Computed values

- beta-Ca3Al2N4, Tb dopant on a Ca site, site 4e at 0 0.1 0.25: r2SCAN with HSE06 band edges (remark: further charges may be stable) N_unpaired (excluding 4f, q = +1) 0.00, N_unpaired (excluding 4f, q = 0) 1
- Dy3CuGeSe7 (space group P63, No. 173), Zr dopant on a Dy site: r2SCAN with HSE06 band edges (remark: further charges may be stable) N_unpaired (excluding 4f, q = +1) 0.00, N_unpaired (excluding 4f, q = 0) 1
- DyOF (space group R-3m, No. 166), native Dy interstitial: r2SCAN with HSE06 band edges N_unpaired (excluding 4f, q = +3) 0.00, N_unpaired (excluding 4f, q = +2) 1, N_unpaired (excluding 4f, q = +1) 2, N_unpaired (excluding 4f, q = 0) 1, N_unpaired (excluding 4f, q = -1) 0.00
- Ba5V3O12F (space group P63/m, No. 176), Pm dopant on a Ba site, site 4f at 1/3 2/3 0.0: r2SCAN with HSE06 band edges (remark: further charges may be stable) N_unpaired (excluding 4f, q = +1) 0.00, N_unpaired (excluding 4f, q = 0) 1
- Zr2ON2 (space group P1, No. 1), Tb dopant on a Zr site, site 1a at 0.79 0.32 0.04: r2SCAN with HSE06 band edges (remark: further charges may be stable) N_unpaired (excluding 4f, q = 0) 1, N_unpaired (excluding 4f, q = -1) 0.00
- Zn4B6O13 (space group I-43m, No. 217), Er dopant on a Zn site: r2SCAN with HSE06 band edges (remark: further charges may be stable) N_unpaired (excluding 4f, q = +1) 0.00, N_unpaired (excluding 4f, q = 0) 1
- Li8PbO6 (space group R-3, No. 148), Sm dopant on a Pb site: r2SCAN with HSE06 band edges (remark: further charges may be stable) N_unpaired (excluding 4f, q = 0) 1, N_unpaired (excluding 4f, q = -1) 0.00